Computed values

1. Mg4ZrNb3N8 (space group R-3m): PBEsol electronic DOS in a window of about ±0.4 eV centered on the Fermi energy 0.273 states/eV per atom
2. monoclinic Co2 Ir5 Rh1 Zr8 (space group Cm): HSEsol electronic DOS in a window of about ±0.4 eV centered on the Fermi energy 0.464 states/eV per atom
3. monoclinic La1 Pd1 (space group P21/m): BEEF-vdW electronic DOS in a window of about ±0.4 eV centered on the Fermi energy 0.840 states/eV per atom
4. rhombohedral Ge11 Sn1 (space group R3): HSE06 electronic DOS in a window of about ±0.4 eV centered on the Fermi energy 0.018 states/eV per atom
5. tetragonal Ag4 Cs3 F12 K1 (space group P422): LDA electronic DOS in a window of about ±0.4 eV centered on the Fermi energy 0.258 states/eV per atom
6. monoclinic C3 O2 Ti6 (space group C2/m): TM electronic DOS in a window of about ±0.4 eV centered on the Fermi energy 0.381 states/eV per atom
7. monoclinic Co2 Fe6 Ni3 Pd1 (space group P2/m), neutral Ni on the Fe site (next to 3 Co, 4 Fe, 3 Ni and 2 Pd), 24-atom supercell: HSEsol (remark: doubtful: the cells may be in different spin or electronic states, so their differences needn't come from the stated change) electronic DOS in a window of about ±0.4 eV centered on the Fermi energy 0.318 states/eV per atom, near-EF spin polarization -40.67 %, total magnetization of the cell 47.07 Bohr magnetons
8. monoclinic Al5 Cu3 Ru2 (space group C2/m): optPBE-vdW electronic DOS in a window of about ±0.4 eV centered on the Fermi energy 0.317 states/eV per atom
9. hcp silver (space group P63/mmc), Li substitutional, doped with 2.78% lithium: r²SCAN+SOC electronic DOS in a window of about ±0.4 eV centered on the Fermi energy 0.267 states/eV per atom
10. tetragonal Ag1 Pd5 Si1 (space group P4/mmm), substitutional Cd on the Ag site, 1/4 substitution: r²SCAN+SOC electronic DOS in a window of about ±0.4 eV centered on the Fermi energy 0.455 states/eV per atom
11. Hf4ZnN2S (space group P-6m2), neutral N vacancy, 32-atom cell: HSE06 electronic DOS in a window of about ±0.4 eV centered on the Fermi energy 0.343 states/eV per atom
12. trigonal C1 Ga4 N3 Zr8 (space group P-3m1): LDA electronic DOS in a window of about ±0.4 eV centered on the Fermi energy 0.350 states/eV per atom